## rhombohedral AuFeOS (space group R3m, no. 160), under biaxial strain of +2.4% in the (0001) plane
rev-vdW-DF2 results
volume: 15.1 A^3/atom